DFT results

Task: estimate the r²SCAN+rVV10 result for AlMe3 adsorbed on bare Al(111) (coverage 0.91 per nm², intact) (remark: this method missed its lab check; counts from the monomer, though the vapour can be largely dimers).
Answer: ΔE_ads (negative means binding) -0.68 eV

Q: What does r²SCAN+rVV10 give for O2 on the clean wurtzite ZnO(10-10) surface (non-dissociative adsorption, θ = 0.75 nm⁻²) (remark: not checked against measurements)?
A: The ΔE_ads (negative means binding) is -0.26 eV.